First-principles data

At the scalar-relativistic MP2 level, a neutral Mn atom interacting with a neutral Re atom in vacuum (lowest state found, impact parameter b = 0, vs. E_cm) (remark: not checked against measurements; lacks spin-orbit coupling, which matters here; less sure, as one determinant describes the pair poorly; far from CCSD(T), as second order isn't enough) shows a classical turning point at 3 eV of 1.932 Å. According to transition-state theory on optB88-vdW//r2SCAN+rVV10, the reaction Hf(NMe2)4 → C8H23HfN4* + H* (by C-H scission; Hf(NMe2)4 = tetrakis(dimethylamido)hafnium) at a full inhibitor layer of methoxytrimethylsilane (bound by SiMe3(OMe) → SiC4H11O* + ½ H2; 2.7 per nm²), less one molecule per cell, on W(110) (clean surface) (lateral cell area 1.48 nm², under 10 Pa of gas) (remark: not checked against measurements; its electronic state is in doubt; with estimated vibrations) has an Arrhenius activation energy at 250 °C, relative to the adsorbed state of 0.67 eV and a log10 of the surface reaction rate constant relative to the adsorbed state, k in s⁻¹, T = 250 °C of 2.1. At the DD-PBE0 level, an interstitially incorporated O2 molecule in amorphous-phase Ga2O3 (remark: a learned potential made the glass; not checked against measurements, and a related check on crystals missed) shows a standard deviation among sites neighboring voids of the 0/-2 charge-state transition level of 0.25 eV, a standard deviation among sites neighboring voids of the 0/-1 charge-state transition level of 0.43 eV and a standard deviation among sites neighboring voids of the -1/-2 charge-state transition level of 0.38 eV. At the PBEsol on rescaled r2SCAN geometries level, a freestanding (100) thin film (t = 0.19 nm) of Mo3Al (space group Pm-3n) (1 atomic layer, both faces Al/Mo-terminated) (remark: functionals differ widely on its moments) shows a largest atomic moment, m_max of 0.52 μ_B, an algebraically smallest magnetic moment on any atom (largest moment defined as positive) of -0.52 μ_B and a sum of local magnetic moments per 3-atom cell of 0.00 μ_B. According to PBE0-D3(BJ)/SMD//B3LYP-D4 with no outer waters, the conversion of aqueous [Ni(H2O)6]²⁺ to [Ni(NO2)(H2O)4]⁺ with uptake of one NO2⁻ and loss of 2 H2O (ligand, in any protonation state: nitrite) (remark: the same calculation in ωB97M-V/SMD missed its lab check; the method's mean absolute error on like measurements is 8.8 log units) has a log K for binding at 25 °C of 4.8. At the rev-vdW-DF2 level, SiClF3 adsorbed on Si-terminated CoSi2(111) (remark: this method missed its lab check on binding energies) shows a harmonic free energy of adsorption at 10 Pa and 200 °C of 0.90 eV, a harmonic free energy of adsorption at 10 Pa and 300 °C of 1.13 eV and a harmonic free energy of adsorption at 10 Pa and 400 °C of 1.35 eV. According to ωB97X-D3(BJ), the gas-phase reaction HfCp2Cl2 + Si(NH2)4 → Hf(NHSi(NH2)3)CpCl2 + CpH (second reactant: a molecular model of an amino group; surface modeled: silicon nitride) has a Hf–C bond distance (reacting bond, first reactant) of 2.48 Å, a BO_Mayer(Hf–C) of the reacting bond in reactant 1 of 1.80, a q_Hirshfeld(Hf) in the first reactant of 0.51 e, a length of the reacting H–N bond in the second reactant of 1.01 Å and a H-N Mayer BO (reacting bond, reactant 2) of 0.95. At the CCSD(T)//ωB97X-D3(BJ) level, the gas-phase dissociative ionization e⁻ + HfF(NMe2) → HfF⁺ + NMe2 + 2 e⁻ (remark: not checked against measurements) shows a thermochemical threshold at 0 K of 11.21 eV.